Calculated properties

Q: What does r2SCAN+rVV10 give for Cr(110)/NiGe(011)?
A: The work of separation is 3.30 J/m², the work of adhesion (at most twice the metal's surface energy) is 3.30 J/m², the contact angle is 87 degrees and the spacing is 1.91 Å.

Task: estimate the r2SCAN+rVV10 result for P4/mmm SrNb4O6(001) on F-43m CdTe(100) (remark: this method failed a lab check: work of separation).
Answer: work of separation 0.86 J/m²